Computed values

bcc W symmetric tilt GB (Σ = 33, boundary plane (714), rotation axis [11$\bar{2}$]) by GGA-PBEsol (remark: the same calculation in r2SCAN missed its lab check) => E$_{GB}$ 2.798 J m-2
anatase TiO$_2$ with 5 Ti replaced by Hf in a supercell of 8 formula units, SG P2, 1 SQS cell, unstressed by GGA-PBEsol (remark: not checked against measurements) => lowest zone-centre optical mode frequency (24-atom cell, LO–TO splitting neglected) 40 1/cm, Gamma-point frequency of the top optical branch (24-atom cell, nonanalytic term omitted) 848 1/cm